formula & space group & system & theory & average DOS within approximately ±0.2 eV of the Fermi level [states/eV per atom] & G$_{VRH}$ [GPa] & VRH-averaged elastic modulus E [GPa] & isotropic Poisson ratio (VRH) & longitudinal sound velocity v$_{l}$ (polycrystalline) [km/s] & polycrystalline transverse sound velocity [km/s] \\
\hline
YSn$_{3}$ & Cmcm & P = 2 GPa & r²SCAN & 0.357 & 40.67 & 102.3 & 0.258 & 4.184 & 2.390 \\